Calculated properties

Calculations on the (100) surface of stishovite (SiO2) (P42/mnm) (8.4 Å film) with HSEsol yield a CBM depth below vacuum of 3.5 eV. In experiments on SiO2 (amorphous), the electron affinity is 0.9 eV (300 K, approximate).